Computed values

ωB97M-V//ωB97X-D3(BJ) predicts that the dipolar dissociation (DD) channel e⁻ + AsHF2 → H⁻ + [AsF2]⁺ + e⁻ (gas phase) (remark: not checked against measurements) has a thermochemical threshold energy at 0 K of 11.07 eV. r2SCAN+rVV10 gives a lone Mo adatom on the Pd-alloyed Ta(110) surface, with Pd in 25% of top-layer sites (remark: not checked against measurements; the added element's arrangement is assumed) a hopping diffusion barrier in the easiest direction of 1.161 eV and a barrier for exchange with a surface atom of 1.078 eV. rev-vdW-DF2//r2SCAN+rVV10 gives the reaction MoOCl4 → MoCl4* + O* at a full inhibitor layer of butanal (bound by butanal → C4H7O* + ½ H2; 5.9 per nm²) on bare Mo(110) (1.54 nm² cell) (remark: not checked against measurements; an unconfirmed saddle; its electronic state is in doubt) a transition-state energy (relative to the separated reactants) of 0.63 eV and a shift of the transition-state energy by the inhibitor (inhibited less uninhibited surface, each at its best site) of 6.29 eV. ωB97M-V//ωB97X-D3(BJ) gives the gas-phase dissociative electron attachment e⁻ + LaMe2 → LaMe⁻ + CH3 (remark: not checked against measurements) a thermochemical threshold energy at 0 K of 1.98 eV.